Calculated properties

gaseous GaH2(OtBu), name: (tert-butoxo)dihydridogallium | binary-encounter-Bethe (BEB) theory on G0W0 levels//ωB97X-D3(BJ) (remark: not checked against measurements) | electron energy at the ionization cross section maximum 76 eV
inward diffusion of H at the Si-terminated TaSi2(10-12) surface, the most weakly bound atom of an adsorbed layer of 9.8 H atoms/nm² (10 per cell), with the others left on the surface, from its most stable site up to 2.15 Å deep to that 2.15 to 4.3 Å deep | RPBE on rescaled rev-vdW-DF2 geometries (remark: not checked against measurements; metastable, as a structure with another adatom moved lies lower; the saddle leads to a state with another adatom moved; not the effective barrier, as the route passes a lower minimum that would trap the atom) | energy of the saddle point relative to the starting site, without zero-point energy 0.47 eV